First-principles data

compound & symmetry & system & measured & theory & remark & result \\
\hline
AgF$_{6}$MgY & P4$_{2}$nm, tetragonal & V$_{F}$, site 4c at 0.17 0.17 0.51 & - & DD-RSH-CAM & further charges may be stable & (+1/-1) CTL above the VBM 6.08 eV; (+1/-1) CTL below the CBM 2.70 eV \\
KLaNaNbO$_{5}$ & P4/nmm, tetragonal & V$_{K}$ & - & r2SCAN with HSE06 band edges & further charges may be stable & (0/-1) CTL above the VBM 1.25 eV; (0/-1) CTL below the CBM 3.82 eV \\
Li$_{4}$O$_{5}$U & I4/m, tetragonal & Li$_{i}$ & - & r2SCAN with HSE06 band edges & - & (+1/0) CTL above the VBM 2.90 eV; (+1/0) CTL below the CBM 1.13 eV \\
8H-silicon carbide & - & B$_{C}$, site 2b at 1/3 2/3 0.22 & SiC (4H, P63mc): defect level above the valence band = 300 meV (for B, acceptor, shallowest level); SiC (6H, P63mc): defect level above the valence band = 0.73 eV (for B, acceptor, optical ionisation) & HSE06 & - & (+1/0) CTL above the VBM 0.15 eV; (+1/0) CTL below the CBM 2.51 eV; (0/-1) CTL above the VBM 0.74 eV; (0/-1) CTL below the CBM 1.92 eV \\
ordered Ga$_{0.75}$Al$_{0.25}$N & Cm, monoclinic & O$_{N}$, site 2a at 0.44 0 0.77 & - & r2SCAN with HSE06 band edges & further charges may be stable & (+1/0) CTL above the VBM 3.69 eV; (+1/0) CTL below the CBM 0.04 eV \\
aluminum selenide (Al$_{2}$Se$_{3}$) & Cc, monoclinic & V$_{Al}$, site 4a at 0 0.08 0 & - & HSE06 & - & (+1/0) CTL above the VBM 0.13 eV; (+1/0) CTL below the CBM 2.84 eV; (0/-1) CTL above the VBM 0.62 eV; (0/-1) CTL below the CBM 2.35 eV; (-1/-2) CTL above the VBM 2.00 eV; (-1/-2) CTL below the CBM 0.97 eV \\
In$_{2}$O$_{7}$Ti$_{2}$ & C2/m, monoclinic & Cl$_{O}$, site 8j at 0.23 0.17 0.21 & - & HSE06 & further charges may be stable & (+1/0) CTL above the VBM 4.00 eV; (+1/0) CTL below the CBM 0.86 eV \\
CdCu$_{2}$GeS$_{2}$Se$_{2}$ & Fmm2, orthorhombic & V$_{Cd}$ & - & r2SCAN with HSE06 band edges & - & (0/-1) CTL above the VBM 0.05 eV; (0/-1) CTL below the CBM 1.17 eV; (-1/-2) CTL above the VBM 0.21 eV; (-1/-2) CTL below the CBM 1.01 eV \\
Ba$_{6}$S$_{2}$SeTe$_{3}$ & C2/m, monoclinic & N$_{Te}$, site 4g at 0 0.34 0 & - & DD-RSH-CAM & - & (+1/0) CTL above the VBM 1.42 eV; (+1/0) CTL below the CBM 1.45 eV; (0/-1) CTL above the VBM 1.97 eV; (0/-1) CTL below the CBM 0.91 eV \\
lithium peroxide (Li$_{2}$O$_{2}$) & C2/m, monoclinic & H$_{i}$ & - & HSE06 & further charges may be stable & (+1/0) CTL above the VBM 0.79 eV; (+1/0) CTL below the CBM 4.11 eV; (0/-1) CTL above the VBM 1.49 eV; (0/-1) CTL below the CBM 3.41 eV \\
hexagonal lanthanum oxide & - & Ge$_{La}$-N$_{O}$ complex & - & HSE06 & - & (+3/+2) CTL above the VBM 1.80 eV; (+3/+2) CTL below the CBM 3.51 eV; (+2/0) CTL above the VBM 2.07 eV; (+2/0) CTL below the CBM 3.23 eV \\
FeP$_{4}$Si$_{4}$ & P1, triclinic & Se$_{P}$, site 1a at 0.16 0.01 0.31 & - & HSE06 & - & (+1/0) CTL above the VBM 1.83 eV; (+1/0) CTL below the CBM 0.04 eV \\
SbO2F & Cc & interstitial F & - & r2SCAN with HSE06 band edges & further charges may be stable & (+1/-1) CTL above the VBM 1.84 eV; (+1/-1) CTL below the CBM 1.39 eV \\
ordered Sr$_{0.5}$Ca$_{0.5}$Te$_{0.5}$Se$_{0.5}$ & R3m, rhombohedral & N$_{Te}$ & - & r2SCAN+rVV10 with HSE06 band edges & further charges may be stable & (0/-1) CTL above the VBM 0.66 eV; (0/-1) CTL below the CBM 1.75 eV \\
Cd$_{2}$HgTe$_{3}$ & Cmc2$_{1}$, orthorhombic & V$_{Hg}$ & - & r2SCAN+rVV10 with HSE06 band edges & - & (0/-1) CTL above the VBM 0.21 eV; (0/-1) CTL below the CBM 0.85 eV; (-1/-2) CTL above the VBM 0.23 eV; (-1/-2) CTL below the CBM 0.84 eV \\
CdZn3Se4 & P-4m2 & interstitial Se & - & r2SCAN+rVV10 with HSE06 band edges & - & (+1/0) CTL above the VBM 0.23 eV; (+1/0) CTL below the CBM 1.88 eV \\